DFT results

Within r²SCAN, ordered ZnTe0.5S0.5 (space group P-4m2, no. 115) is found to have a ΔE_mix vs. F-43m ZnTe and F-43m ZnS of 67.64 meV per atom.